PBE predicts that N substituting for O (2-fold site) in LaCu2InO4 (space group C2/m) (under +2% of biaxial strain in the (001) plane (on the ordered crystal's own axes), 25% N) has a total spin magnetic moment of the cell of 1 μ_B and a maximum local spin moment of 0.320 μ_B.

PW91 gives the (0001) surface of 4H diamond (C) (space group P63/mmc) (8.3 Å film, hydrogen-capped) an ionization potential (IP) of 3.62 eV.

PBE gives neutral antisite Sb on the As sublattice in InBSbAs (space group #156) (vs. pure elements, 36 atoms/cell) a ΔE<sub>f</sub> of 0.96 eV.

PBEsol gives TiLi (space group Pm-3m) a magnetization M of 0.14 μB/atom.

PBE predicts that the (11-20) surface plane of TiHfCN (space group #160) (6.3-Å-thick slab) (remark: doubtful) has an electronic density of states near the Fermi level (within about 0.2 eV) of 0.414 states/eV per atom.

PET-OMat-S (machine-learned potential) predicts that the (001) surface of AlCu (space group Pmmn) (10.3 Å film) has a surface energy of 1.30 J/m^2.

PBEsol gives Sr<sub>2</sub>SbVO<sub>6</sub> (space group #38) an electronic density of states near the Fermi level (within about 0.4 eV) of 0.247 states/eV per atom, a spin polarization P close to the Fermi level of 65.84 % and a maximum local spin moment of 0.486 μ_B.

LDA predicts that ordered CsGeI<sub>0.5</sub>ClBr<sub>1.5</sub> (space group #1) has a volume per atom of 31.4 A^3/atom.

PBEsol gives the (100) surface of GeSiO4 (space group P-421m) (4.3 Å film) an average nearest-neighbor distance of 1.752 angstrom, a slab thickness between the outermost nuclei of 4.038 angstrom and a minimum atomic pair distance r<sub>min</sub> of 1.714 angstrom.

BLYP predicts that the (110) surface plane of MnPtSb (space group #216) (4.4-Å-thick slab) has a workfunction of 4.11 eV.

PBEsol gives the (110) surface plane of chalcopyrite AgInSe<sub>2</sub> (10.7-Å-thick slab) an ionization potential (IP) of 5.62 eV.

r2SCAN+rVV10 predicts that NbV<sub>3</sub>O<sub>8</sub> (space group #65) has an electronic density of states near the Fermi level (within about 0.4 eV) of 0.398 states/eV per atom, a spin polarization P close to the Fermi level of 99.95 % and a maximum local spin moment of 1.107 μ_B.

PBE gives the (001) surface plane of ScLuO<sub>3</sub> (space group #12) (5.9-Å-thick slab) a computed band gap of 3.76 eV.

LDA gives a neutral Sc-site vacancy in L12 ScAl<sub>3</sub> (32-atom host supercell, Sc-rich regime) a ΔE<sub>f</sub> of 2.68 eV.

r2SCAN gives the (100) surface plane of CaAg (space group #63) (8.2-Å-thick slab) an electronic density of states near the Fermi level (within about 0.2 eV) of 0.622 states/eV per atom.

r2SCAN+rVV10 gives MnNiF4 (space group Cmmm) (remark: doubtful) a computed widest band gap in the vicinity of the Fermi level of 1.694 eV.